[RPBE on r²SCAN geometries] cubic Cu (space group #225), embedded four-layer slab with hexagonal stacking on (111), both faces together (remark: not checked against measurements): fault energy per unit area = 82.6 mJ/m²
[HSE06-D3(BJ)//r²SCAN+rVV10] Cu2O(100) with a bridging OH density of 5.6 nm⁻², as a model of the native oxide on Cu, reaction C4H12NOSi* + H* → C4H13NOSi at a full inhibitor layer of bis(dimethylamino)dimethylsilane (bound by SiMe2(NMe2)2 + H* → SiC4H12N* + C2H7N; 1.4 per nm²), 1.43 nm² cell (remark: r2SCAN+rVV10 missed its lab check on layers' densities and losses): reaction energy to the adsorbed products = 2.49 eV